trigonal ordered InTe$_{0.5}$Se$_{0.5}$ (space group P3m1) by r2SCAN+D3(BJ) => ΔE$_{f}$ -0.5 eV/atom
PrOCl (space group P4/nmm) by PET-OMat-S (machine-learned potential) => bulk modulus K 73 GPa
TaNbMo3 (space group Cm), +2% uniaxial strain along [010] by GGA-PBEsol => longest Ta bond length in the first coordination shell 3.240 angstrom, average transverse strain -0.537 %
orthorhombic CaCl$_{2}$ (space group Pnnm), +2.4% biaxial strain in the (010) plane, other dimensions held by r²SCAN => theoretical minimum direct energy gap 5.914 eV; vs measured: unstrained CaCl2 (Pnnm): band gap = 10.5 eV (single crystal, XPS and quantum yield)